DFT results

r²SCAN predicts that Fe1 Mn1 V4 (space group No. 12) has an average Bader charge of V of 0.40 e, an average Bader charge of Mn of -0.71 e and an average Bader charge of Fe of -0.90 e.

r²SCAN predicts that Ge1 Ni1 Zr1 (space group No. 62) has an average Bader charge of Zr of 1.55 e, an average Bader charge of Ni of -0.50 e and an average Bader charge of Ge of -1.05 e.

r²SCAN gives SrAu6Ge4 (space group I-42m) an average Bader charge of Sr of 1.46 e, an average Bader charge of Au of -0.49 e and an average Bader charge of Ge of 0.37 e.

r²SCAN gives Bi1 Mg2 Pt1 (space group No. 123) an average Bader charge of Mg of 1.58 e, an average Bader charge of Pt of -2.32 e and an average Bader charge of Bi of -0.84 e.

r²SCAN predicts that Ag2 Ca1 F8 Tl1 (space group No. 10) has an average Bader charge of Tl of 1.96 e, an average Bader charge of Ag of 1.08 e, an average Bader charge of Ca of 1.71 e and an average Bader charge of F of -0.73 e.

r²SCAN+U gives F6 Fe1 Y1 (space group No. 148) an average Bader charge of Y of 2.44 e, an average Bader charge of Fe of 2.19 e and an average Bader charge of F of -0.77 e.

r²SCAN predicts that Ga1 S2 Sc6 Te3 (space group No. 12) has an average Bader charge of Sc of 1.57 e, an average Bader charge of Ga of -2.07 e, an average Bader charge of Te of -1.34 e and an average Bader charge of S of -1.65 e.

r²SCAN predicts that C2 Sb2 Ti3 Zr1 (space group No. 156) has an average Bader charge of Zr of 1.57 e, an average Bader charge of Ti of 1.52 e, an average Bader charge of C of -2.11 e and an average Bader charge of Sb of -0.95 e.

r²SCAN+rVV10 predicts that Na1 P15 (space group No. 2) has an average Bader charge of Na of 0.86 e and an average Bader charge of P of -0.06 e.

r²SCAN+U predicts that Ge1 Li4 Ni1 O6 (space group No. 5) has an average Bader charge of Li of 0.90 e, an average Bader charge of Ni of 1.52 e, an average Bader charge of Ge of 2.50 e and an average Bader charge of O of -1.27 e.

r²SCAN gives Ag5 Al2 Mg1 (space group No. 139) an average Bader charge of Mg of 1.59 e, an average Bader charge of Ag of -0.70 e and an average Bader charge of Al of 0.97 e.

r²SCAN gives As2 Ca1 Co1 Rh1 (space group No. 119) an average Bader charge of Ca of 1.42 e, an average Bader charge of Co of 0.17 e, an average Bader charge of Rh of -0.51 e and an average Bader charge of As of -0.54 e.

r²SCAN+rVV10 gives C<sub>18</sub>H<sub>16</sub>N<sub>2</sub>O<sub>6</sub> (space group No. 2) an average Bader charge of C of 0.36 e, an average Bader charge of H of 0.23 e, an average Bader charge of O of -1.24 e and an average Bader charge of N of -1.31 e.

r²SCAN predicts that K2AgF4 (space group Cmce) has an average Bader charge of K of 0.90 e, an average Bader charge of Ag of 1.21 e and an average Bader charge of F of -0.75 e.

r²SCAN+rVV10 gives AuF2 (space group Cmce) an average Bader charge of Au of 1.22 e and an average Bader charge of F of -0.61 e.

r²SCAN gives Ba7 In13 (space group No. 164) an average Bader charge of Ba of 1.12 e and an average Bader charge of In of -0.60 e.